Computed values

According to PBEsol, WC-type ruthenium monoboride has a phonon contribution to the resistivity at T = 300 K along the best-conducting axis, including spin-orbit effects of 4.75 μΩ·cm, a resistivity anisotropy ρ_max/ρ_min with SOC of 3.64, a Ziman resistivity ρe-ph at T = 77 K with spin-orbit coupling (SOC) of 0.41 μΩ·cm, a temperature coefficient of the phonon-limited resistivity at 300 K with spin-orbit coupling of 0.443 % per K, a Drude relaxation time at 300 K with spin-orbit coupling of 22.6 fs and a Drude plasma frequency ωp from PBEsol with SOC of 5.88 eV.